Simulation summary

r²SCAN predicts that PtCoMgSc (No. 216) has a g(E$_{F}$) of 0.35 per eV per atom. r²SCAN gives MgNb2Ir3 (P4/mmm) a g(E$_{F}$) of 0.78 per eV per atom. r²SCAN gives Ga$_{4}$Pd$_{2}$RuY (No. 166) a g(E$_{F}$) of 0.43 per eV per atom. r²SCAN+rVV10 predicts that SnHfSe$_{4}$ (No. 10) has a g(E$_{F}$) of 0.12 per eV per atom. r²SCAN predicts that Pt$_{6}$CaB$_{4}$ (No. 164) has a g(E$_{F}$) of 0.28 per eV per atom. r²SCAN+rVV10 predicts that Y$_{7}$Te$_{2}$ (No. 62) has a g(E$_{F}$) of 0.56 per eV per atom. r²SCAN gives Zn$_{4}$Au$_{2}$Y (No. 65) a g(E$_{F}$) of 0.36 per eV per atom. r²SCAN gives Sn$_{4}$Rh$_{6}$La (No. 187) a g(E$_{F}$) of 0.38 per eV per atom. r²SCAN gives In$_{2}$Au$_{2}$Ag (No. 59) a g(E$_{F}$) of 0.30 per eV per atom. r²SCAN predicts that YRe4Si2 (P42/mnm) has a g(E$_{F}$) of 0.49 per eV per atom. r²SCAN gives Zn$_{6}$NbHf$_{2}$ (No. 191) a g(E$_{F}$) of 0.58 per eV per atom. r²SCAN gives CuZn2 (Cmcm) a g(E$_{F}$) of 0.24 per eV per atom. r²SCAN predicts that AlZn$_{3}$Zr$_{2}$ (No. 69) has a g(E$_{F}$) of 0.44 per eV per atom. r²SCAN+rVV10 gives Bi$_{3}$La$_{6}$Te$_{2}$Se (No. 12) a g(E$_{F}$) of 0.45 per eV per atom. r²SCAN+U gives Mn$_{12}$O$_{5}$F$_{19}$ (No. 1) a g(E$_{F}$) of 0.13 per eV per atom. r²SCAN predicts that NiCoSc$_{2}$ (No. 123) has a g(E$_{F}$) of 0.40 per eV per atom. r²SCAN gives Ni$_{12}$La$_{2}$P$_{5}$ (No. 11) a g(E$_{F}$) of 0.67 per eV per atom. r²SCAN predicts that AuAg$_{5}$ (No. 189) has a g(E$_{F}$) of 0.27 per eV per atom. r²SCAN gives SnIn$_{3}$Sr$_{2}$ (No. 8) a g(E$_{F}$) of 0.38 per eV per atom. r²SCAN predicts that Ca2RhPt3Si4 (P-4m2) has a g(E$_{F}$) of 0.31 per eV per atom. r²SCAN gives Cu$_{2}$BaGe (No. 59) a g(E$_{F}$) of 0.25 per eV per atom. r²SCAN predicts that PdIr$_{2}$Y$_{5}$ (No. 140) has a g(E$_{F}$) of 0.88 per eV per atom. r²SCAN predicts that Sn$_{2}$Au$_{3}$Pd$_{4}$ (No. 12) has a g(E$_{F}$) of 0.29 per eV per atom. r²SCAN predicts that MnTlSeF$_{2}$ (No. 123) has a g(E$_{F}$) of 0.22 per eV per atom.